Computed values

According to CCSD(T)//ωB97X-D3(BJ), the vapor-phase conversion of CoCl2 and Si2H6 into CoHCl and SiH3SiH2Cl by exchange of ligands (remark: not checked against measurements; the saddle lies below the separated products; its basis overbinds saddles with such heavy atoms, so the barrier is probably too low) has an activation enthalpy ΔH‡ at 298 K (quartet pathway, relative to isolated reactants) of 46.6 kJ mol⁻¹. According to r²SCAN-D4//ωB97X-D3(BJ), the gas-phase ligand exchange WH2Cp2 + Al(C2H5)3 → WH(C2H5)Cp2 + AlH(C2H5)2 (remark: not checked against measurements) has an enthalpy of activation at 298 K (singlet pathway, from separated reactants) of 139.2 kJ mol⁻¹.